First-principles data

With rev-vdW-DF2, we obtain for surface-bound CH3C(CH3)NCCH3 on aluminum-terminated θ-CuAl2(001) (remark: this method missed its lab check) a formation energy relative to CH4(g), NH3(g) and H2(g) of 3.74 eV. Calculations on adsorbed HCO on Ru(10-15) with optB88-vdW//rev-vdW-DF2 (remark: the same calculation in rev-vdW-DF2 missed its lab check) yield a formation energy relative to CH4(g), H2O(g) and H2(g) of 0.71 eV.